Calculated properties

TiVRu<sub>2</sub> in P4/mmm, No. 123
functional: GGA-PBEsol
atomic volume: 13.6 Å^3/atom

rock-salt PbSe, +0.5% isotropic strain within the (110) plane
functional: vdW-DF-cx
remark: without LO-TO splitting
ω<sub>max</sub>(Γ): 61 cm^-1
lab value: unstrained PbSe (NaCl type, Fm-3m): zone-centre TO phonon = 44 cm⁻¹ (77 K)

Te<sub>3</sub>SeO<sub>8</sub> in C2, No. 5, under 4 GPa pressure
functional: MN15-L
calculated minimum direct band gap: 3.712 eV

CuAuBi<sub>3</sub> in P2<sub>1</sub>/m, No. 11
functional: r²SCAN
remark: doubtful
DOS near E<sub>F</sub> (about ±0.2 eV): 0.414 states/eV per atom